First-principles data

crystal & system & functional & remark & energy of solution of rutile TiO2 with formation of monoclinic ZrO2 [eV per Ti] & change in vacuum-level offset upon doping (face nearer the dopants minus far face) [eV] \\
\hline
unsupported (001) nanosheet comprising 6 cationic layers of m-ZrO2 (P21/c) & 2×1 cell, bare, doped with 1 Ti for Zr per 54 Å² cell, dopants in the outermost cation layer & PBEsol on r2SCAN+rVV10 geometries & not checked against measurements & -0.583 & -0.09 \\